Simulation summary

Formula & Theory & Ru-C separation at the saddle point for the dissociating bond [angstrom] & Magnitude of the imaginary vibrational wavenumber at the saddle point, slab kept rigid [1/cm] & net Bader charge of the adsorbate at the transition state [e] & Zero-point energy contribution to the forward activation barrier [eV] \\
\hline
Ru(CH2)* → Ru* + CH2* on the Ru(0001) surface & rev-vdW-DF2 & 2.50 & 166 & -0.41 & -0.06 \\